We ran LDA on SnPbMgSe₃ (P3m1) (remark: doubtful: the gap is so narrow that the bands may be crossed or inverted) and found that its calculated Eg is 0.05 eV.
When W₃V₂C₅ (Amm2) is calculated with r2SCAN+D3(BJ), the calculated Eg is 0.00 eV.